First-principles data

crystal & symmetry & functional & total magnetic moment per atom [μ_B/atom] \\
\hline
Ba$_4$SbAsO & I4mm & r²SCAN & 0.00 \\
Au$_2$TiAl & Fm$\bar{3}$m & OFR2 & 0.00 \\
Mg$_4$Cu & P4/nbm & r²SCAN & 0.00 \\
PtSe & R$\bar{3}$m & rev-vdW-DF2 & 0.00 \\
Sc$_3$Sb$_2$S & P$\bar{3}$m1 & r²SCAN & 0.00 \\
Ag$_2$CuNbTe$_4$ & P$\bar{4}$2m & r2SCAN+rVV10 & 0.00 \\
Y$_3$GaO & Cmcm & r²SCAN & 0.00 \\
TiVO$_3$ & R$\bar{3}$ & r²SCAN & 0.00 \\
CsCoF$_6$ & R$\bar{3}$m & HSE06 & 0.00 \\
Hf$_3$TiN & C2/m & r²SCAN & 0.00 \\
half-Heusler MgCuSb & - & r²SCAN & 0.00 \\
C$_{20}$H$_{19}$O$_4$NS & P1 & r2SCAN+D4 & 0.00 \\